Simulation summary

With HSE06 hybrid DFT, we obtain for Ba- and Ta-codoped o-Hf₀.₅Zr₀.₅O₂ (Pca2₁), Ba at 6.25% and Ta at 12.5% of the cation sublattice (stress-free, one quasi-random Hf13Zr13Ta4Ba2O64 cell) (remark: not checked against measurements) a mean optical permittivity of 4.61.
Calculations on shear displacement of 1/6[112̄] across the (111) slip plane in GaAs in F4̄3m, #216 (in the glide set, with 2×10²⁰ free electrons per cm³) with LDA on r2SCAN geometries (remark: not checked against measurements) yield a unstable stacking fault energy (relaxed only along the normal) of 1364 mJ/m² and a fault energy after the whole slip (relaxed only along the normal) of 51.1 mJ/m².